compound & space group & case & expt. & functional & result \\
\hline
CoGe$_2$ & Cmce, no. 64 & uniaxially strained by -1% along [100] & unstrained CoGe2 (phase not stated): band gap 0 eV (metallic, no gap) & r²SCAN & calculated electronic band gap 0.00 eV \\
Ba2AlBiO6 & Fm-3m & - & - & HSE06 & mean atomic volume 13.3 Å³ per atom \\
NbMoGa6 & P4/mmm & - & - & r²SCAN & total magnetic moment per atom 0.10 Bohr magnetons per atom \\
Au$_3$Cd$_2$AsO$_6$ & C2/m, no. 12 & - & - & MACE-MPA-0 (machine-learned potential) & mean atomic volume 14.9 Å³ per atom \\